First-principles data

Compound & Symmetry & Functional & Bulk modulus [GPa] \\
\hline
xenotime-type HoAsO4 & - & r2SCAN & 148 \\
SrLaFeO4 & I4mm & r²SCAN+U & 151 \\
CsCl-type LaZn & Pm-3m & r²SCAN+rVV10 & 51 \\
CuPt2Se4 & Fd-3m, No. 227 & r²SCAN+rVV10 & 97 \\
Er(OH)Se & P21/m & r²SCAN+rVV10 & 75 \\
YGe5 & Cmcm, No. 63 & r2SCAN & 74 \\
Ta2Co & I4/mcm & r²SCAN+rVV10 & 242 \\
Rb3Se5 & P1, No. 1 & r²SCAN+rVV10 & 12 \\